DFT results

| Crystal | Symmetry | System | Functional | Remark | Direction-averaged surface stress (tensile positive) [N/m] |
|---|---|---|---|---|---|
| Y3GaO | Cmcm | (130) face, top layer Ga, then Y | DFT (r2SCAN) | - | 1.3 |
| PtSi (platinum monosilicide) | P4/nmm | (100) face, top layer a half layer of PtSi, then PtSi | DFT (r2SCAN) | - | 0.3 |
| ordered InSb0.25As0.75 | P-43m | (100) face, top layer a half layer of As, then 2 In | r2SCAN+rVV10 | - | 0.9 |
| SrPdWO6 | P312 | (0001) face, top layer a half layer of Sr, then 3 O | DFT (r2SCAN) | - | -1.0 |
| CsCl-type argentous fluoride | - | (111) face, top layer a half layer of F, then Ag | DFT (r2SCAN) | - | 1.0 |
| HfAu2 | I4/mmm | (110) surface, ending in HfAu2 over HfAu2 | DFT (r2SCAN) | - | 3.5 |
| wurtzite magnesium telluride | P63mc | (21-30) face, top layer MgTe, then MgTe | r2SCAN+rVV10 | - | 0.2 |
| Pb2Ti4O9F2 | C2/m | (10-1) face, top layer Pb, then O | DFT (r2SCAN) | - | 1.3 |
| C18H16CdN14O2 | P-1 | (01-1) face, top layer H2N, then HN | r2SCAN+rVV10 | - | 0.0 |
| AlTiN2 | P4/mmm | (100) face, top layer a half layer of AlN, then TiN | DFT (r2SCAN) | - | 0.6 |
| Heusler Ni2MnGe | Fm-3m | (110) face, top layer Ni2MnGe, then Ni2MnGe | DFT (r2SCAN) | - | 2.9 |
| FeGa5 | I4/mcm | (110) face, top layer a half layer of Ga, then Ga | DFT (r2SCAN) | - | 0.5 |
| LaPd2Al2 | P4/nmm | (100) face, top layer LaPd2Al2, then LaPd2Al2 | DFT (r2SCAN) | - | 0.7 |
| TaNb5C4 | C2/m | (100) surface, ending in Nb2C over TaNbC2 | DFT (r2SCAN) | - | 2.3 |
| Ti2Se9 | P-1 | (01-1) face, top layer 3 Se, then Se | r2SCAN+rVV10 | - | 0.1 |
| BaCu2As2 | I4/mmm | (103) face, top layer Cu, then As | DFT (r2SCAN) | - | 0.4 |
| V5S4 | I4/m | (100) surface, ending in S over V | DFT (r2SCAN) | - | -1.2 |
| Ba2NF | R-3m | (10-14) face, top layer Ba, then NF | DFT (r2SCAN) | - | 1.0 |
| LaMnNiGe2 | I-4m2 | (001) face, top layer a half layer of La, then Ge | DFT (r2SCAN) | - | 0.8 |
| BaCu2O2 | I41/amd | (001) face, top layer a half layer of Ba, then O | DFT (r2SCAN) | - | 0.4 |
| CrSnGeO6 | P42nm | (110) surface, ending in 2 O over O | r2SCAN+U | - | 1.1 |
| HfP2 | Pnma | (210) surface, ending in Hf over 2 P | DFT (r2SCAN) | - | 1.5 |
| orthorhombic Mo4O11 | Pnma | (100) face, top layer a half layer of O, then MoO | DFT (r2SCAN) | - | -1.3 |
| Zr3S | Cmcm | (001) face, top layer a half layer of ZrS, then Zr | DFT (r2SCAN) | - | 1.3 |
| TbRu2Ge2 | I4/mmm | (103) face, top layer Ru, then Ge | DFT (r2SCAN) | - | 0.9 |
| SrAu2P4 | Fddd | (013) face, top layer P, then P and SrAu2 | DFT (r2SCAN) | - | 0.6 |
| BiMoO4F | C2/m | (001) surface, ending in Bi over O2F | DFT (r2SCAN) | - | 0.2 |
| RbAu (rubidium auride) | Pm-3m | (110) face, top layer RbAu, then RbAu | DFT (r2SCAN) | - | 0.2 |
| MgGaN | P4/nmm | (001) face, top layer Mg, then N | DFT (r2SCAN) | - | 3.0 |
| PuPd2Si2 | I4/mmm | (101) face, top layer a half layer of Pu, then Pd | DFT (r2SCAN) | - | 0.5 |
| PrMoO4Br | P-1 | (100) face, top layer O, then O and Br | DFT (r2SCAN) | 4f levels left out | 0.6 |
| DyCuAs2 | P4/nmm | (100) surface, ending in DyCuAs2 over DyCuAs2 | DFT (r2SCAN) | - | 0.1 |